Simulation summary

crystal, system, method, equilibrium length of the product's newly created H-P bond [angstrom], equilibrium length of the product's newly created C-Ga bond [angstrom]
otherwise clean GaP(110), "reaction CH3* → CH2* + H* (decomposition of an adsorbed fragment; the group's H moves to a surface P atom that is three or more bonds from its site, and its C atom bonds to a surface Ga atom that is two bonds from its site) at two bonded surface atoms (Ga-CH3 and P-H), simulation box cross-sectional area: 1.25 nm2", r2SCAN+rVV10, 1.41, 2.09